Calculated properties

Q: What does r²SCAN give for NiTe in P6<sub>3</sub>/mmc (lattice parameters set to PdTe values)?
A: The mean density of states in a window of roughly ±0.2 eV centred on E<sub>F</sub> is 0.755 states/eV per atom, the average electron speed at the Fermi level is 4.244 10⁵ m/s, the DOS spin polarization near E<sub>F</sub> is -2.30 % and the max. atomic spin moment m<sub>s</sub> is 0.160 μ_B.

Q: What does SCAN give for TaWCo<sub>6</sub> in P4/mmm?
A: The mean density of states in a window of roughly ±0.2 eV centred on E<sub>F</sub> is 0.425 states/eV per atom, the DOS spin polarization near E<sub>F</sub> is -26.61 % and the max. atomic spin moment m<sub>s</sub> is 0.660 μ_B.

Task: estimate the LDA result for Cu<sub>2</sub>AlSb in Pmn2<sub>1</sub> (lattice parameters set to Ni<sub>2</sub>AlSb values).
Answer: mean density of states in a window of roughly ±0.2 eV centred on E<sub>F</sub> 0.358 states/eV per atom

Task: estimate the PBEsol result for FePt5 in P-3m1.
Answer: mean density of states in a window of roughly ±0.2 eV centred on E<sub>F</sub> 1.260 states/eV per atom, DOS spin polarization near E<sub>F</sub> -1.07 % and max. atomic spin moment m<sub>s</sub> 2.924 μ_B

Q: What does r²SCAN+rVV10 give for body-centered cubic Au?
A: The mean density of states in a window of roughly ±0.2 eV centred on E<sub>F</sub> is 0.270 states/eV per atom, the average electron speed at the Fermi level is 14.70 10⁵ m/s, the C<sub>11</sub> is 153.8 GPa, the C<sub>12</sub> is 163.6 GPa and the C<sub>44</sub> is 60.54 GPa.

Task: estimate the PBEsol result for IrAgCuIn in Pmmm ((001) biaxial strain, ε<sub>∥</sub> = -2.25%, ε<sub>⊥</sub> = 0).
Answer: mean density of states in a window of roughly ±0.2 eV centred on E<sub>F</sub> 0.243 states/eV per atom, average electron speed at the Fermi level 7.247 10⁵ m/s and E(ε) − E(0) 22.83 meV/atom

Q: What does PBEsol give for TiCoGe<sub>2</sub> in Pmn2<sub>1</sub>?
A: The mean density of states in a window of roughly ±0.2 eV centred on E<sub>F</sub> is 0.594 states/eV per atom.

Q: What does PBE give for AgGaSeTe in P3m1 (-2.4% uniaxial strain along [0001])?
A: The mean density of states in a window of roughly ±0.2 eV centred on E<sub>F</sub> is 0.357 states/eV per atom and the average electron speed at the Fermi level is 6.253 10⁵ m/s.

Q: What does PBEsol give for Cu3Au-type PdCu<sub>3</sub> (lattice parameters set to AuCu<sub>3</sub> values)?
A: The mean density of states in a window of roughly ±0.2 eV centred on E<sub>F</sub> is 0.366 states/eV per atom, the modulus of rigidity (Hill average) is 47.37 GPa, the Hill-averaged Young's modulus is 127.3 GPa, the C<sub>11</sub> is 170.9 GPa, the C<sub>12</sub> is 118.5 GPa and the C<sub>44</sub> is 70.37 GPa.

Q: What does LDA give for ZrCrN<sub>2</sub> in P4/mmm (+0.75% isotropic strain within the (001) plane)?
A: The mean density of states in a window of roughly ±0.2 eV centred on E<sub>F</sub> is 0.351 states/eV per atom, the average electron speed at the Fermi level is 5.827 10⁵ m/s, the DOS spin polarization near E<sub>F</sub> is 21.49 %, the max. atomic spin moment m<sub>s</sub> is 2.859 μ_B, the E(ε) − E(0) is 2.301 meV/atom and the avg. in-plane stress (+ = tension) is 4.601 GPa.

As measured, Ti (hcp, P63/mmc) has a Young's modulus of 116 GPa. As measured, Ti (α hcp, P63/mmc) has a shear modulus of 43 GPa.
Task: estimate the RPBE result for fcc Ti.
Answer: mean density of states in a window of roughly ±0.2 eV centred on E<sub>F</sub> 1.764 states/eV per atom, average electron speed at the Fermi level 3.248 10⁵ m/s, modulus of rigidity (Hill average) 36.89 GPa, Hill-averaged Young's modulus 98.93 GPa, C<sub>11</sub> 127.1 GPa and C<sub>12</sub> 91.84 GPa

Q: What does r²SCAN+rVV10 give for TaWN<sub>2</sub> in P3m1 (+0.8% isotropic strain within the (0001) plane)?
A: The mean density of states in a window of roughly ±0.2 eV centred on E<sub>F</sub> is 0.577 states/eV per atom.

Task: estimate the r²SCAN result for a two-dimensional crystal of CuGaTe<sub>2</sub>.
Answer: mean density of states in a window of roughly ±0.2 eV centred on E<sub>F</sub> 0.583 states/eV per atom

Q: What does PBE give for NiCu in Pm-3m (lattice parameters set to NiAl values) (remark: doubtful)?
A: The mean density of states in a window of roughly ±0.2 eV centred on E<sub>F</sub> is 1.325 states/eV per atom and the DOS spin polarization near E<sub>F</sub> is -57.45 %.

Q: What does PBEsol give for Sn<sub>3</sub>Si<sub>2</sub>C<sub>3</sub> in P3m1 (lattice parameters set to Ge<sub>3</sub>Si<sub>2</sub>C<sub>3</sub> values)?
A: The mean density of states in a window of roughly ±0.2 eV centred on E<sub>F</sub> is 0.225 states/eV per atom.

Task: estimate the r²SCAN+SOC result for Ta<sub>3</sub>Mo<sub>2</sub>C<sub>5</sub> in Immm ((100) biaxial strain, ε<sub>∥</sub> = +2%, ε<sub>⊥</sub> = 0).
Answer: mean density of states in a window of roughly ±0.2 eV centred on E<sub>F</sub> 0.453 states/eV per atom